DFT results

ordered Hf₀.₅Zr₀.₅S₂ (space group #12) (C2/m configuration, 67% heteroatomic pairs) was studied in PET-OMat-S+D3(BJ) (machine-learned potential), where its energy relative to the C2/m ordering with 33% unlike pairs equals 0.543 meV/atom. Ta2Nb5C7 (space group C2/m) (C2/m order with 38% unlike pairs) was studied in PET-OMat-S (machine-learned potential), where its energy relative to the C2/m ordering with 33% unlike pairs equals -1.247 meV/atom.